Simulation summary

Compound  Space group  Theory  Result
Cu2InGaO4  P-3m1  HSE06  computed energy gap 1.86 eV
Zn2Al2S5 (zinc aluminum sulfide)  P21  HSE06  magnetization M 0.00 μB per atom